Q: What does r2SCAN+rVV10 give for HF-adsorbed a-HfO2 (15.1 HF/nm², initially bare surface) (in-plane supercell area: 1.20 nm2) (remark: a rebuilt layer, which a real surface needn't reach; one patch of a glass that a learned potential made)?
A: The shift of the vacuum level from the unmodified surface (against the potential deep in the slab) is 0.12 eV.

Q: What does r²SCAN give for boron monoarsenide (No. 216) (fully relaxed (110)[1-10] shear deformation)?
A: The volume change (at 21% shear strain) is -0.3 %, the volume change (at 24.5% shear strain) is -0.5 %, the volume change (at 28% shear strain) is -0.9 %, the volume change (at 31.5% shear strain) is -1.3 %, the volume change (at 35% shear strain) is -1.7 % and the volume change (at 38.5% shear strain) is -2.1 %.

Task: estimate the r²SCAN result for GaAs (F-43m) with Cl on 3.12% of the As sites (6.9×10²⁰ cm⁻³) (periodic array of neutral dopants, at the undoped r2SCAN lattice, lowest competing form, site symmetry 3m) (remark: not checked against measurements).
Answer: energy relative to the preferred form with site symmetry mm2 0.35 eV, mean nearest-neighbor distance of Cl 2.672 Å, shortest nearest-neighbor distance of Cl 2.550 Å, longest nearest-neighbor distance of Cl 3.039 Å and displacement of Cl from the lattice site 1.01 Å

Q: What does r²SCAN give for the complex formed by a vanadium atom occupying a Si lattice site and a F atom occupying a C lattice site in 4H-carborundum (No. 186) (ground-state configuration in each charge state) (remark: its two charges lie on unlike sites or axes; not checked against measurements)?
A: The transition level above valence band (+2/0) is 1.11 eV, the pressure coefficient of the transition level's height above the valence band (+2/0) is 3 meV/GPa and the pressure coefficient of the transition level's depth below the conduction band (+2/0) is -1 meV/GPa.

Task: estimate the GGA-PBEsol result for tin-doped, cation-deficient Zn0.67Mg0.33O, hexagonal BN-like polymorph with planarity enforced, 4.17% dopant and 4.17% compensating vacancies on cation sites (zero pressure, one Zn28Mg16Sn2O48 SQS) (remark: not checked against measurements).
Answer: energy relative to the wurtzite phase 19.7 meV per formula unit

Q: What does r2SCAN+rVV10 on rescaled rev-vdW-DF2 geometries give for the Si-terminated ZrSi2(021) slab with H substituted at one Si site 0.4 Å below the surface (axes c < a < b, H sits at the side of the vacancy, whose formation is included) (remark: the same calculation in rev-vdW-DF2 missed its lab check on pure metals)?
A: The substitution energy (H taken from gaseous ½ H2, Si returned to solid Si) is 0.54 eV and the segregation energy (from the like site 5.3 Å deep, negative if this site is favored) is -1.61 eV.

Q: What does RPBE//r2SCAN+rVV10 give for the reaction O(surface) + 2 HF(g) → 2 F(surface) + H2O(g) on initially bare (0001) surface of α-Al2O3 after O → 2 F exchange at 5.1 O sites per nm² (in-plane supercell area: 1.37 nm2) (remark: not checked against measurements)?
A: The mean reaction energy (from 2.9 per nm² up to this coverage) is -2.04 eV.

Task: estimate the DD-PBE0 on r2SCAN geometries result for an excess Co atom in BPSG with B:P:Si = 3:2:14 (net charge -1, Fermi energy at midgap, cell average over ground-state sites) (remark: not checked against measurements; the glass is a bond-switching model).
Answer: solution energy (against a free Co atom) 0.22 eV

Q: What does r2SCAN+rVV10 give for one Ar atom in amorphous Zr2Al2O7 network (at one cell's bottleneck, in a ring of 4 Al, 1 Zr and 5 O atoms, centred 2.17 Å from the nearest atom of the undisturbed glass, closest contact Ar to O 2.39 Å, at the transition state) (remark: a learned potential made the glass; bonds of the glass change; a lower path may be missing)?
A: The harmonic wavenumber of the guest with the glass held still (highest mode) is 370 cm-1 and the harmonic wavenumber of the guest with the glass held still (2nd highest mode) is 270 cm-1.

Task: estimate the rev-vdW-DF2 result for SiH2Cl adsorbed on Si-terminated CoSi2(111) precovered with 2.7 Me-amd per nm² (1.49 nm² cell, Me-amd: N,N'-dimethylacetamidinate) (remark: the layer has a lower arrangement that the search missed).
Answer: net Bader charge on the adsorbate -0.26 e, work function change on adsorption 0.51 eV and highest harmonic wavenumber of the adsorbate 2112 cm-1

Task: estimate the r2SCAN+rVV10 result for aniline adsorbed on hydroxylated tetragonal SrTiO3(001), SrO-ended, with 3.3 OH that bridge two Sr and 3.3 lattice OH per nm² (undissociated, 0.83 molecules/nm²) (remark: the real surface's reconstruction is left out; the surface is metastable, as it has a lower form; a bond of the surface opens).
Answer: net Bader charge on the adsorbate -0.02 e and vacuum level shift on adsorption 0.06 eV

Task: estimate the r2SCAN+rVV10 result for a single Sn adatom at an A step (with a square microfacet) of Os(0001).
Answer: distance to the nearest Os atom (at the step's foot) 2.82 Å, Bader charge (at the step's foot) 0.42 e and magnitude of its Hirshfeld spin moment (at the step's foot) 0.00 μB